Calculated properties

TASK on r2SCAN+rVV10 geometries gives 2H-WSe2 (P63/mmc) with P on 1.56% of the Se sites (5.0×10²⁰ cm⁻³) (bulk layered crystal, periodic array of neutral dopants, at the undoped r2SCAN+rVV10 lattice, no spin-orbit coupling) (remark: not checked against measurements) a v_doped/v_undoped (band velocity at the Fermi surface, supercell folding corrected) of 0.91, a Bloch character of the unfolded band at the Fermi energy of 70 %, a proportion of the band's wavefunction weight on P sites at E = EF of 6.1 % and a fraction of the band on the replaced host atom prior to doping, at the Fermi surface of 0.4 %.
HSE06 on r2SCAN geometries gives GaN (P63mc) with Ge on 2.78% of the Ga sites (1.2×10²¹ cm⁻³) (periodic array of neutral dopants, at the undoped r2SCAN lattice, no spin-orbit coupling) (remark: not checked against measurements) a v_doped/v_undoped (band velocity at the Fermi surface, supercell folding corrected) of 1.02, a Bloch character of the unfolded band at the Fermi energy of 96 %, a proportion of the band's wavefunction weight on Ge sites at E = EF of 2.9 % and a fraction of the band on the replaced host atom prior to doping, at the Fermi surface of 1.0 %.
TASK on r2SCAN geometries predicts that GaAs (F-43m) with Si replacing 1.56% of the Ga atoms (3.4×10²⁰ cm⁻³) (neutral dopants on a regular lattice, r2SCAN cell of the dopant-free crystal, SOC off) (remark: not checked against measurements) has a v_doped/v_undoped (band velocity at the Fermi surface, supercell folding corrected) of 0.99, a Bloch character of the unfolded band at the Fermi energy of 96 %, a proportion of the band's wavefunction weight on Si sites at E = EF of 5.0 % and a fraction of the band on the replaced host atom prior to doping, at the Fermi surface of 1.0 %.
DFT-r2SCAN predicts that SiGe (F-43m) with In replacing 0.926% of the Ge atoms (2.2×10²⁰ cm⁻³) (ordered alloy, periodically repeated neutral dopants, lattice constants fixed at the undoped r2SCAN values, no SOC) (remark: not checked against measurements) has a v_doped/v_undoped (band velocity at the Fermi surface, supercell folding corrected) of 0.96, a Bloch character of the unfolded band at the Fermi energy of 85 %, a proportion of the band's wavefunction weight on In sites at E = EF of 3.4 % and a fraction of the band on the replaced host atom prior to doping, at the Fermi surface of 0.6 %.